r²SCAN run on amorphous InGaZnO4, O atom (bonded to 2 In and 1 Zn; 3.59 Å from the defect) at an O vacancy holding one H (charge -1; as H on metal; the missing O was bonded to 1 In, 2 Ga and 1 Zn; nearest metals Ga at 1.8 Å, Ga at 2.1 Å, In at 2.3 Å, Zn at 2.4 Å and In at 3.7 Å) (remark: not checked against measurements; a learned potential made the glass; metals trap two of the electrons, and in HSE06 such forms are almost never as stable as charge +1; without the cell's charged background, about 0.2 eV higher per unit of positive charge; with the core hole its sign may differ) finished: initial-state O 1s binding energy relative to the average for oxygen in the defect-free film = -0.52 eV, O 1s BE shift (initial state only, same atom, defective minus pristine) = 0.12 eV